Computed values

* C DB with three Si nearest neighbours near the interface of SiO$_{2}$/4H-SiC, polar faces, 1.0 Å into the 4H-SiC from interface 2, the C face, (000-1), of 4H-SiC against SiO2: r2SCAN meta-GGA (remark: one site in one model; the same calculation in HSE06 failed its lab check) ε(0/-1) − E$_{VBM}$, 4H-SiC 1.37 eV